| formula | symmetry | functional | remark | result |
|---|---|---|---|---|
| MgGa₂Se₂Te₂ | C2, No. 5 | MACE-MPA-0 (machine-learned potential) | - | shear modulus (Hill average) 16.59 GPa; Young's modulus (Hill average) 42.45 GPa; Poisson's ratio (Hill average) 0.279; longitudinal speed of sound in a polycrystal 3.441 km/s; transverse speed of sound in a polycrystal 1.904 km/s; elastic Debye temperature 203.5 K |
| Mg₂HgI₄ | R-3m, No. 166 | vdW-DF2 | - | shear modulus (Hill average) 6.34 GPa; Young's modulus (Hill average) 16.30 GPa; elastic constant C11 33.86 GPa; elastic constant C12 11.96 GPa; elastic constant C13 4.84 GPa |
| Li₃IrO₄ | Cmmm, No. 65 | SevenNet-l3i5 (machine-learned potential) | not the ground state | shear modulus (Hill average) 40.13 GPa; Young's modulus (Hill average) 106.4 GPa; Poisson's ratio (Hill average) 0.326; longitudinal speed of sound in a polycrystal 5.016 km/s; transverse speed of sound in a polycrystal 2.551 km/s; elastic Debye temperature 404.4 K |
| RbAu₃Si | R3m, No. 160 | PET-OMat-S (machine-learned potential) | - | shear modulus (Hill average) 12.56 GPa; Young's modulus (Hill average) 35.16 GPa; elastic constant C11 102.8 GPa; elastic constant C12 62.62 GPa; elastic constant C13 40.78 GPa; elastic constant C33 62.77 GPa |